Simulation summary

crystal  symmetry  system  functional  net spin moment (charge +4) [μB]  net spin moment (charge +2) [μB]  net spin moment (charge -2) [μB]
monoclinic HfO2  P21/c  C on O's site next to Sn on Hf's site  HSE06  0  0  0